Task: estimate the HSE06 result for substitutional Cl on the O site next to the Al vacancy in α-Al2O3 (charge +1, spin 1/2, about C1 symmetry, nucleus: O with 3 Al at 1.88 to 1.92 Å, with the most spin) (remark: the ground state is unsure).
Answer: ¹⁷O hyperfine coupling (Axx + Ayy + Azz)/3 -73.2 MHz, axial component of the ¹⁷O hyperfine tensor, (A∥ − A_iso)/2 -109 MHz, nuclear quadrupole coupling constant of ¹⁷O -10.9 MHz, ηQ 0.27, net spin within the atom's Voronoi cell 0.665 electrons and s-orbital spin population in the atom's PAW sphere 0.014 electrons